Computed values

Compound  Space group  Theory  Remark  Formation energy [eV per atom]  experiment
orthorhombic Cd₂Hg₂S₃Se  #25  PET-MAD-S 1.6+D3(BJ) (machine-learned potential)  -  -0.54  -
Ir2Co3Ni  C2/m  PBE  doubtful: it includes the strain energy of another functional's geometry  0.06  -
CaCu2O2  I41/amd  SevenNet-l3i5 (machine-learned potential)  -  -1.40  -
tetragonal TiSiC₂  #115  PET-OMat-S (machine-learned potential)  -  -0.05  -
rhombohedral Ga₅Al₂P₂As₅  #160  LDA  -  -0.40  -
monoclinic magnesium metagermanate  #12  r²SCAN+D3(BJ)  doubtful: it includes the strain energy of another functional's geometry  -2.40  MgGeO3 (phase not stated): formation enthalpy = -1208.3 kJ/mol (298 K)
ZnGa4  P4/nbm  PBEsol  -  0.04  -
Ag3Sn  Fm-3m  PBEsol  -  0.00  Ag3Sn (ε, Pmmn): formation enthalpy = -16.7 kJ/mol (298 K, nominal composition Ag0.744Sn0.256, tin solution calorimetry)
MgCuO2  P-6m2  PBE  -  -1.60  -
K3BiV2O8  P-3m1  PBE+U  -  -2.29  -
monoclinic YBAlN₃  #4  PBE  -  -1.20  -
CdZnSnO4  Imma  MACE-MPA-0 (machine-learned potential)  -  -1.44  -